PBE+D3(BJ) run on ordered Zr0.5Ti0.5Cl4 (space group No. 3) finished: G_VRH = 6.83 GPa, VRH Young's modulus = 17.32 GPa, polycrystalline Poisson's ratio ν (Hill average) = 0.269
MACE-MPA-0 (machine-learned potential) run on NaAlH4 (space group No. 119) finished: G_VRH = 8.18 GPa, VRH Young's modulus = 22.29 GPa, stiffness matrix element C11 = 43.41 GPa, stiffness matrix element C12 = 23.70 GPa, stiffness matrix element C13 = 16.08 GPa, stiffness matrix element C33 = 43.88 GPa
PET-OMat-S (machine-learned potential) run on NbPt2Si3 (space group No. 26) finished: G_VRH = 77.21 GPa, VRH Young's modulus = 200.2 GPa, polycrystalline Poisson's ratio ν (Hill average) = 0.297, vL (polycrystal) = 5.150 km/s, transverse sound velocity vt of the polycrystalline aggregate = 2.769 km/s, elastic-constant Debye temperature TD = 368.4 K
PBE run on BaSr2MgGe2O8 (space group No. 164) finished: G_VRH = 51.18 GPa, VRH Young's modulus = 128.7 GPa, stiffness matrix element C11 = 149.0 GPa, stiffness matrix element C12 = 55.89 GPa, stiffness matrix element C13 = 40.35 GPa
MACE-MPA-0 (machine-learned potential) run on ordered Mg0.5Zn0.5O (space group No. 187) finished: G_VRH = 47.32 GPa, VRH Young's modulus = 127.6 GPa, stiffness matrix element C11 = 188.2 GPa, stiffness matrix element C12 = 139.2 GPa, stiffness matrix element C13 = 100.3 GPa, stiffness matrix element C33 = 208.5 GPa
PET-OMat-S (machine-learned potential) run on CoRu3GeSi3 (space group Pm) finished: G_VRH = 93.13 GPa, VRH Young's modulus = 241.2 GPa, polycrystalline Poisson's ratio ν (Hill average) = 0.295, vL (polycrystal) = 6.351 km/s, transverse sound velocity vt of the polycrystalline aggregate = 3.423 km/s, elastic-constant Debye temperature TD = 477.1 K
PET-OMat-S (machine-learned potential) run on ordered Mg0.2Zn0.8S (space group No. 160) finished: G_VRH = 30.30 GPa, VRH Young's modulus = 78.88 GPa, stiffness matrix element C11 = 110.5 GPa, stiffness matrix element C12 = 49.01 GPa, stiffness matrix element C13 = 38.19 GPa, stiffness matrix element C33 = 124.8 GPa
PBEsol run on Mg2BiSb3O12 (space group Cmm2) finished: G_VRH = 86.18 GPa, VRH Young's modulus = 219.5 GPa, polycrystalline Poisson's ratio ν (Hill average) = 0.274, vL (polycrystal) = 6.557 km/s, transverse sound velocity vt of the polycrystalline aggregate = 3.660 km/s
PET-OMAD-S (machine-learned potential) run on Zr6CN3 (space group No. 146) finished: G_VRH = 109.2 GPa, VRH Young's modulus = 271.2 GPa, stiffness matrix element C11 = 324.7 GPa, stiffness matrix element C12 = 114.5 GPa, stiffness matrix element C13 = 84.94 GPa, stiffness matrix element C33 = 362.1 GPa
SevenNet-l3i5+D3(BJ) (machine-learned potential) run on PbSrHf2O6 (space group No. 25) finished: G_VRH = 73.31 GPa, VRH Young's modulus = 189.4 GPa, ΔE relative to P4/mmm = -12.57 meV per atom, polycrystalline Poisson's ratio ν (Hill average) = 0.292, vL (polycrystal) = 5.337 km/s, transverse sound velocity vt of the polycrystalline aggregate = 2.892 km/s
SevenNet-0 (machine-learned potential) run on CsKH6PbO6 (space group No. 146) finished: G_VRH = 7.49 GPa, VRH Young's modulus = 20.36 GPa, stiffness matrix element C11 = 34.19 GPa, stiffness matrix element C12 = 14.52 GPa, stiffness matrix element C13 = 21.95 GPa, stiffness matrix element C33 = 34.66 GPa
PBE run on CdHgSeTe (space group Pmm2) (remark: doubtful) finished: G_VRH = 12.84 GPa, VRH Young's modulus = 34.68 GPa, polycrystalline Poisson's ratio ν (Hill average) = 0.350, vL (polycrystal) = 2.938 km/s, transverse sound velocity vt of the polycrystalline aggregate = 1.410 km/s, elastic-constant Debye temperature TD = 146.6 K